LAK on r2SCAN geometries predicts that a Zn atom (bonded to 4 O at 1.92 to 2.07 Å) in a-InZnO (In:Zn = 1:2) (quenched, defect-free, sample ID 5) (remark: such values missed their lab check; a learned potential made the glass) has an electric quadrupole interaction constant C_Q(⁶⁷Zn) of 21.8 MHz.